[HISS] extra B atom at an interstitial site near the SiO2/Si3N4 interface, 1.1 Å into the amorphous Si3N4 from interface 2, bonded to 1 N + 2 O at charge +3, bonded to 1 N + 1 O + 1 Si at charge -1 (remark: one site in one model; a metastable level in HSE06; includes a wider rearrangement of the stack; the same calculation in HSE06 missed its lab check): +1/0 CTL referenced to the VBM of amorphous Si3N4 = 3.36 eV